First-principles data

When the (110) surface of TaFe7C (Cmmm) is calculated with r2SCAN, the surface energy is 2.40 J/m². We ran r2SCAN on Al$_{2}$AgFe (P4/nmm, tetragonal) and found that its density is 6.54 g/cm³, its energy above the convex hull of competing phases is 3 meV/atom, its cohesive energy of the solid is 3.87 eV atom⁻¹ and its D(E$_{F}$) is 0.09 per eV per atom. When AlTaCo$_{2}$ (Fm$\bar{3}$m, cubic) (u: 8.2, j: 0.1, double counting: fixed, bands: pbesol, kelvin: 600) is calculated with PBEsol+DMFT at 600 K with U = 8.2 eV, J = 0.1 eV and a fixed double counting, paramagnetic, the energy gap from paramagnetic DMFT is 0.0 eV, the DMFT mass enhancement 1/Z is 1.40, the DMFT Sommerfeld coefficient per mole of formula units is 14.6 mJ/(mol K²), the largest long-time local moment (z component, paramagnetic DMFT) is 0.20 μ_B and the largest equal-time local moment ⟨m_z²⟩^(1/2) from dynamical mean-field theory (DMFT) is 1.30 μ_B. We ran r2SCAN on Ta$_{2}$HgO$_{6}$ (Pbcn, orthorhombic) and found that its atomic volume is 13.0 Å³ per atom. We ran r2SCAN on TcAu2Tl5 (P21/m) and found that its E$_{form}$ is 0.01 eV atom⁻¹. We ran r²SCAN+rVV10 on Zn2SnO3(CO3) (P21/m) and found that its atomic volume is 11.1 Å³ per atom. When Cr$_{2}$C$_{3}$N$_{6}$ (R$\bar{3}$c, rhombohedral) is calculated with r2SCAN, the density is 3.05 g/cm³, the energy above the convex hull of competing phases is 51 meV/atom and the cohesive energy of the solid is 5.59 eV atom⁻¹. When Ti$_{3}$ScK$_{4}$Te$_{8}$ (R$\bar{3}$m, rhombohedral) is calculated with r2SCAN, the density is 4.54 g/cm³ and the cohesive energy of the solid is 3.62 eV atom⁻¹.